Q: What does r²SCAN give for MnTi3N4 (space group No. 139)?
A: The largest atomic moment is 3.43 μB, the magnetisation is 0.00 T, the size of the spin polarisation at Fermi level is 0.0 % and the lead of parallel spins over the best other order is -25 meV per magnetic atom.